Simulation summary

HSE06 ΔSCF on r2SCAN+rVV10 geometries run on (101) surface of α-cristobalite SiO2 with a single-silanol density of 4.9 nm⁻², Cl atom (in Cl2HHfS; bonded to Hf; one of 2 alike) of the adsorbed product of the step O-HfCl3* + H2S → O-HfCl2(SH)* + HCl (earlier: HfCl4 binds at O-H and loses Cl as HCl), adsorption density 0.61 nm⁻² (remark: its lab check passed, but had no case like this; the product may have lower forms) finished: EB(Cl 2p3/2) (adsorbate-free surface E_vac = 0, calibrated to one experimental line) = 204.65 eV
PBEsol ΔSCF on r2SCAN+rVV10 geometries run on bare Ru(0001), Cl atom (bonded to 3 Ru of the surface) of the adsorbed product of the step BCl3 → BCl2* + Cl*, coverage 0.99 per nm² (remark: its lab check passed, but had no case like this; the product may have lower forms) finished: chlorine 2p3/2 electron binding energy below the Fermi level after calibration against a single experimental peak = 199.11 eV
r2SCAN ΔSCF on r2SCAN+rVV10 geometries run on am-HfO2 with a surface OH concentration of 6.7 per nm², Cl atom (bonded to Si, and to Hf of the surface) of intact adsorbed SiMe3Cl, adsorption density 0.84 nm⁻² (remark: its lab check passed, but had no case like this; one small patch, and a learned potential made the glass) finished: EB(Cl 2p3/2) (adsorbate-free surface E_vac = 0, calibrated to one experimental line) = 204.66 eV
PBEsol ΔSCF on r2SCAN+rVV10 geometries run on F-terminated Si(100)-(2×1) (one F per dimer atom), Cl atom (in Cl3Zr; bonded to Zr; one of 3 alike) of reacted ZrCl4 (split into Cl3FZr (with F from the slab, on F) and Cl (on Si)), adsorption density 0.85 nm⁻² (remark: its lab check passed, but had no case like this; other products may be lower) finished: EB(Cl 2p3/2) (adsorbate-free surface E_vac = 0, calibrated to one experimental line) = 204.66 eV
PBEsol ΔSCF on r2SCAN+rVV10 geometries run on amorphous Al2O3 with 7.2 F atoms/nm², Cl atom (bonded to Ti; Cl-Ti 2.25 Å) of intact adsorbed TiCl4, adsorption density 0.90 nm⁻² (remark: its lab check passed, but had no case like this; one small patch, and a learned potential made the glass; the surface is metastable, as it has a lower form; partly dissociated, with a bond stretched by over 18%; a bond of the surface opens) finished: EB(Cl 2p3/2) (adsorbate-free surface E_vac = 0, calibrated to one experimental line) = 204.74 eV